DFT results

clean Mo(110) surface, surface Mo atom (bonded to 10 Mo, and to Br of the adsorbate; level with the adsorbate-free surface's top heavy atom; one of 4 alike) beside intact adsorbed HfBr4, adsorbed at a surface density of 0.89 × 10¹⁴ per cm² by r2SCAN+rVV10 (remark: partly dissociated, with a bond stretched by over 18%) → lower end of the Mo–Mo bond-length range 2.63 angstrom, maximum Mo–Mo bond length 3.18 angstrom, d(Mo–Br_ads) 2.92 angstrom